Calculated properties

* the reaction Ru(cyclo[CCHCHCHCH])* → Ru* + cyclo[CCHCHCHCH]* on Ru(10-15): harmonic transition-state theory on optB88-vdW//rev-vdW-DF2 (remark: the same calculation in rev-vdW-DF2 missed its lab check on barriers; an adsorbate's ring lies on the surface, and has nearly left its metal) log10(k$_f$/s⁻¹) at 200 °C 3.5, log10(k$_f$/s⁻¹) at 300 °C 5.1, log10(k$_f$/s⁻¹) at 400 °C 6.3